Fe5Co4Ni(101) in P4/m, tetragonal, 10.3 Å thick | r2SCAN | net moment: 2.3 μB per atom